Ca2Rh3CuSb4 (#21) by r2SCAN -> DOS within ~0.4 eV of EF 0.504 states/eV per atom
Au3Sb2 (P21/c) by HSE03 -> DOS within ~0.4 eV of EF 0.338 states/eV per atom
TaW3S2Se6 (#6), neutral selenium antisite on the tungsten site (Se_{W}) (site 2 of 3), 24-site supercell by r2SCAN -> DOS within ~0.4 eV of EF 0.166 states/eV per atom
Ni3Ti-type TiPd3, gold substitutional on palladium (Au_{Pd}) (site 1 of 2), on 1 of 36 sublattice sites by r2SCAN+SOC -> DOS within ~0.4 eV of EF 0.508 states/eV per atom